Calculations on CsNaPd4P4 [P4/mmm, No. 123] with r2SCAN meta-GGA yield a crystal density of 5.79 g cm⁻³, a decomposition energy (negative if stable) of 81 meV/atom, a cohesive energy E_c of 3.68 eV atom⁻¹ and a D(E_F) of 0.51 per eV per atom.
With PBEsol, we obtain for Si: silicon with 1 C and 1 Si added, in charge state +2, structure 214bfb a ΔE vs. initial structure of 1.10 eV.
With G₀W₀@r²SCAN, we obtain for PbZrSi2O8 [C2/m] a calculated E_g (G0W0) of 3.54 eV.
With PBEsol, we obtain for HfO2: monoclinic HfO2 with 1 F, 1 La and 1 O added, and 1 Hf removed, in charge state −2, structure 6d4e5e a ΔE vs. initial structure of 0.26 eV.